{"formula": "Mg substitution for Ni at the (011) TB in MnP-type NiSi", "case": "Ni substitutional site, 2.7 Å off the boundary plane, 1 solute/0.66 nm²", "xc": "r2SCAN meta-GGA", "remark": "not checked against measurements", "energy of the segregated solute minus that of the solute on a substitutional site in bulk NiSi [eV]": -0.24}
{"formula": "amorphous indium gallium zinc oxide with an atomic ratio of In:Ga:Zn = 2:3:1", "case": "O atom (bonded to 1 In and 2 Ga; 2.72 Å from the defect) at an O vacancy holding two H (charge +2; as one H on metal and a hydroxyl; the missing O was bonded to 2 In and 2 Ga; nearest metals Ga at 1.9 Å, Ga at 2.4 Å, In at 2.5 Å, In at 3.0 Å and In at 3.4 Å)", "xc": "r2SCAN meta-GGA", "remark": "not checked against measurements; a learned potential made the glass; without the cell's charged background, about 0.2 eV higher per unit of positive charge; with the core hole its sign may differ", "initial-state O 1s core-level binding energy shift relative to the O average in the defect-free film [eV]": 0.13, "initial-state contribution to the O 1s binding energy shift, referenced to the same atom with no defect present [eV]": 0.23}
{"formula": "reaction Co(CH3CH(CH2)NC(CH3)NCH(CH3)CH3)(iPr-amd)* → Co(iPr-amd)* + CH3CH(CH2)NC(CH3)NCH(CH3)CH3* on Co(0001)", "case": "iPr-amd: N,N'-diisopropylacetamidinate", "xc": "harmonic transition-state theory on RPBE//rev-vdW-DF2", "remark": "the barrier may be far too high, as the path may not begin at the reactant's lowest pose", "log₁₀ of the forward rate constant kf (s⁻¹) at 200 °C": 13.0, "log₁₀ of the forward rate constant kf (s⁻¹) at 300 °C": 13.1, "log₁₀ of the forward rate constant kf (s⁻¹) at 400 °C": 13.1, "common logarithm of the rate constant of the back reaction in s⁻¹ per site, at 300 °C and unit coverages": 6.4}
{"formula": "orthorhombic diantimony triselenide", "sg": "Pnma", "case": "Pd_Sb center, Wyckoff position 4c, coordinated by 5 Se at an average distance of 2.84 Å", "xc": "r2SCAN+rVV10", "distance between Pd and its nearest neighbor Se in the +1 charge state [angstrom]": 2.43, "distance of the Pd atom from the lattice site, charge +1 [angstrom]": 0.31, "distance between Pd and its nearest neighbor Se in the 0 charge state [angstrom]": 2.52, "distance of the Pd atom from the lattice site, charge 0 [angstrom]": 0.32, "distance between Pd and its nearest neighbor Se in the -1 charge state [angstrom]": 2.50, "distance of the Pd atom from the lattice site, charge -1 [angstrom]": 0.15}
{"formula": "the aqueous cleavage of the W-O bond of WO2(OH)-OWO2OH (a cluster model of WO3) by HF", "case": "1 further explicit water, etchant at 1 mol/L, a path on which the metal first binds the new group", "xc": "r2SCAN-D4/SMD//B3LYP-D4", "remark": "this method missed its lab check; the vibrations don't confirm a saddle; the metal has fewer neighbors than in many solids, so may react far more easily than its film; the metal may hold too few waters; ωB97M-V's barriers on metals are below measured ones; forms with a further bridge, which can be much lower, were left out", "overall free-energy barrier ΔG‡ (25 °C, largest climb from the reactants or any earlier minimum) [kJ mol⁻¹]": 48.5, "log₁₀(k_TST/s⁻¹) per bond (25 °C, [etchant] = 1 M)": 4.3}
{"formula": "amorphous indium gallium zinc oxide with an atomic ratio of In:Ga:Zn = 3:2:1", "case": "Ga atom (bonded to 5 O; 3.60 Å from the defect) at an O vacancy (charge 0; the missing O was bonded to 1 In, 1 Ga and 1 Zn; nearest metals Zn at 2.1 Å, In at 2.3 Å, Ga at 2.5 Å, Ga at 2.6 Å and Zn at 3.2 Å)", "xc": "r2SCAN meta-GGA", "remark": "such values missed their lab check; a learned potential made the glass", "⁷¹Ga NMR quadrupolar coupling parameter C_Q [MHz]": -4.5, "asymmetry parameter η of the electric field gradient tensor": 0.87}
{"formula": "SiH4* + I* → SiH3* + HI* step on Si-terminated Mo3Si(110) bearing an I precoverage of 5.9 atoms per nm²", "case": "surface cell area 1.35 nm²", "xc": "RPBE//rev-vdW-DF2", "activation barrier with respect to the separately adsorbed reactants [eV]": 1.73}
{"formula": "hcp-Ru STGB (11-21)[1-100] with Cr solute", "case": "one impurity atom per 0.84 nm²", "xc": "r2SCAN meta-GGA", "remark": "not checked against measurements; the host has moments that may be an artifact", "segregation energy to the free surface, referenced to a substitutional solute in bulk Ru, most favourable site on either fracture surface (negative favours segregation) [eV]": -0.69}
{"formula": "the reaction cyclo[C(CH3)(SiH2)CHCHCHCH]* → cyclo[C(CH3)(SiH)CHCHCHCH]* + H* on Sc/Si-terminated ScSi(010) (axes c < a < b)", "xc": "harmonic transition-state theory on RPBE//rev-vdW-DF2", "log₁₀ of the forward rate constant kf (s⁻¹) at 200 °C": 7.5, "log₁₀ of the forward rate constant kf (s⁻¹) at 300 °C": 8.6, "log₁₀ of the forward rate constant kf (s⁻¹) at 400 °C": 9.3, "common logarithm of the rate constant of the back reaction in s⁻¹ per site, at 300 °C and unit coverages": 7.3}
{"formula": "dissociation of adsorbed SiH2I2 into adsorbed SiHI2 and adsorbed H on the Si-terminated (011) surface of PtSi (b < a < c setting) precovered with 10.1 F per nm²", "case": "surface cell area 1.58 nm²", "xc": "r2SCAN+rVV10//rev-vdW-DF2", "remark": "the same calculation in rev-vdW-DF2 missed its lab check on clean surfaces' barriers; the surface itself rearranges; the layer rearranges into a lower form than its reference; an adsorbed state may be short-lived; it may split as it lands; the layer has a lower arrangement that the search missed; counts from the reactant's rearranged layer; the top may be too high, as its layer is in a higher form than the reactant's; may include a further rebuilding of the surface", "forward activation barrier from the adsorbed reactant [eV]": 0.22}
{"formula": "fluorine-passivated α-Al2O3(0001) with 15.3 fluorine atoms per nm²", "case": "ligand transfer F* + SiFCl3 → Cl* + SiF2Cl2, which hands Cl to a top Al atom (originally bonded to 3 O and 3 F), 1.37 nm² surface cell", "xc": "RPBE//r2SCAN+rVV10", "remark": "r2SCAN+rVV10 missed its lab check on barriers; a surface atom is also pulled from its site", "reaction barrier with respect to the adsorbed reactant [eV]": 3.65, "apparent activation barrier relative to the separated reactants [eV]": 3.83, "reverse reaction barrier with the products still adsorbed [eV]": 1.56, "effective barrier including desorption, defined as the largest rise from any state to a later state [eV]": 3.83}
{"formula": "Fe (elemental iron)", "sg": "Im-3m", "case": "Cl–vacancy complex, ferromagnetic, Cl with 14 Fe neighbors", "xc": "RPBE", "d_min(Cl-Fe) [angstrom]": 2.52, "d(Cl–V_Fe) with the vacancy at the nearest ideal Fe site [angstrom]": 0.00}
{"formula": "CoCl2(10-14) slab with one more CoCl2 unit", "case": "reaction Co(C2H5)2* → Co(C2H5)2(g) at the added Co atom (originally bonded to 4 Cl), 1.49 nm² surface cell", "xc": "r2SCAN+rVV10", "remark": "not checked against measurements; another spin state is close in energy", "desorption energy of the volatile etch product [eV]": 1.97}
{"formula": "clean Mo(110)", "case": "band of the antisymmetric deformation of CH3 bonded to O (2 modes per cell) at the reacting site before the step OMe* → O* + CH3* (earlier: OMe is adsorbed alone), cell area 1.1 nm²", "xc": "DFT (PBEsol)", "remark": "not checked against measurements", "absolute IR intensity A per cell (E-field perpendicular to the surface) [km/mol]": 0.0}
{"formula": "H/Si(100)-(2×1) (1 H per dimer atom) + HCl (2.5 nm⁻²)", "case": "recoil ejection of SiHCl from the surface, single trajectory, recoil energy 7.115 eV, whole SiHCl group kicked along the outward surface normal, 2 Si–Si bonds to the surface, group's Si atom 3.12 Å below the topmost atom, 1.18 nm² cell, 0 K", "xc": "r2SCAN molecular dynamics", "strongest force attracting the SiHCl species back towards the surface [eV/Å]": 3.63, "upward displacement of the SiHCl at maximum restoring force [angstrom]": 1.21, "SiHCl exit angle relative to the normal as it clears the surface [degrees]": 17, "surface-parallel component of the SiHCl translational energy at escape [eV]": 0.03, "rovibrational kinetic energy of SiHCl as it clears the surface [eV]": 0.43, "lattice kinetic energy as the departing SiHCl clears the slab [eV]": 0.82}
{"formula": "Sb2Te3 (diantimony tritelluride)", "case": "primary knock-on tellurium atom, tetradymite, 3 Sb neighbours, 140 atoms, 0 K, r2SCAN+rVV10 lattice, kick ~3° from a bond line, directed toward the bonded atom, 3° off the nearest bond, θ = 53° from c, impact parameter 0.2 Å at the Sb atom 3.0 Å downstream", "xc": "r2SCAN molecular dynamics", "remark": "not checked against measurements; may depend on the cell's size, as an interstitial ended nearer an image of its vacancy; a replacement chain ran right across the periodic cell, so a large crystal's damage may differ", "stored energy of the relaxed damage for a recoil energy of 35.7 eV [eV]": 4.36}